Compound, System, Theory, Length of the newly formed Si-F bond in the product [angstrom]
H-terminated Si(110) with one H per top-layer Si atom, "etch step (*Si)(*SiH)SiF2 + F(g) → (*SiH)SiF3 + *Si• (F• breaking the Si-Si back bond; once the site has reacted with 1 HF), cell area 1.25 nm²", r2SCAN+rVV10, 1.58
OH-covered SiO2 (101) surface (α-cristobalite model) with 4.9 (Si-O)3Si-OH groups per nm², "etch step (*O)3Si(OH) + HF(g) → (*O)3SiF + H2O(g) (HF replacing OH), cell area 1.63 nm²", r2SCAN+rVV10, 1.57